Within r2SCAN, MgScIrSi [F-43m] is found to have a calculated density of 7.831 g/cm^3, a ⟨dNN⟩ of 2.712 Å, a length of lattice vector a of 6.263 Å and a Si-site bond length averaged over the 8 nearest neighbours of 2.712 Å.
Within HSE06, HfTaNb2C4 [Cmmm] is found to have a mean atomic volume of 11.3 Å^3/atom.
Within PBEsol, ordered LaPtSb0.25As0.75 [Imm2] (remark: without LO-TO splitting) is found to have an ω_max(Γ) of 232 1/cm.
Within rMS-RPBEl, LaZn3Al [I4mm] is found to have a mean atomic volume of 19.9 Å^3/atom.
Within rev-vdW-DF2, ordered Cd0.5Hg0.5Te [P3m1] is found to have a mean atomic volume of 36.7 Å^3/atom.
Within PBEsol, Ta4GaInC2 [P-6m2] (on the lattice of Ta4GaAlC2) is found to have a resistivity ρ at 300 K of 17.7 micro-ohm cm.
Within PBEsol, Nb3Pd [Cmmm] is found to have an E_f of -0.18 eV per atom.
Within PET-OMAD-S (machine-learned potential), CuSbS [Pnma] is found to have a mean atomic volume of 21.7 Å^3/atom.